{"formula": "CaPdGa", "sg": "P21/c", "xc": "MS0", "density of states N(E) averaged over approximately E_F ± 0.4 eV [states/eV per atom]": 0.379}
{"formula": "TiMn4Al", "sg": "F-43m", "case": "-1.5% biaxial strain in the (111) plane", "xc": "r²SCAN", "computed band-gap energy [eV]": 0.0}
{"formula": "CuAg3Hg2Si2S8", "sg": "P1", "case": "at 1.5 GPa", "xc": "HSE06", "length of lattice vector a [angstrom]": 6.500, "lattice parameter b [angstrom]": 6.842, "unit-cell parameter c [angstrom]": 7.648, "calculated density [g/cc]": 5.376, "average nearest-neighbor distance ⟨d_NN⟩ [angstrom]": 2.258, "shortest Si–neighbor distance in the first coordination shell [angstrom]": 2.106}
{"formula": "Ta6GeSb", "sg": "Pm-3", "xc": "MACE-MPA-0 (machine-learned potential)", "cell volume per atom [A^3/atom]": 18}
{"formula": "Ta2WSiC4", "sg": "P3m1", "case": "+1.5% biaxial strain in the (0001) plane", "xc": "PET-MAD-S 1.6 (machine-learned potential)", "cell volume per atom [A^3/atom]": 13}
{"formula": "Pd6CoIn2", "sg": "C2/m", "xc": "PBEsol", "average of the 14 shortest interatomic distances from the Co site [angstrom]": 2.885}
{"formula": "L12 Pt3Ag", "sg": "Pm-3m", "case": "+2.25% uniaxial strain along [111], other dimensions held", "xc": "SCAN", "density of states N(E) averaged over approximately E_F ± 0.2 eV [states/eV per atom]": 0.884, "mean carrier speed at the Fermi energy [10⁵ m/s]": 4.051}
{"formula": "Hf6P2As", "sg": "P-62m", "xc": "rev-vdW-DF2", "density of states N(E) averaged over approximately E_F ± 0.2 eV [states/eV per atom]": 0.687}
{"formula": "InGaAlAs3", "sg": "P3m1", "xc": "SCAN", "cell volume per atom [A^3/atom]": 25}
{"formula": "CTe2", "sg": "Pa-3", "case": "at 2 GPa", "xc": "rVV10", "enthalpy difference with respect to the P42/mnm structure [meV per atom]": -25.39}
{"formula": "AgBiSb2Te4", "sg": "Pmmm", "xc": "r²SCAN", "calculated density [g/cc]": 7.296, "average nearest-neighbor distance ⟨d_NN⟩ [angstrom]": 3.086}
{"formula": "V5ReRu4", "sg": "P4/mmm", "xc": "r²SCAN", "B_0 [GPa]": 276}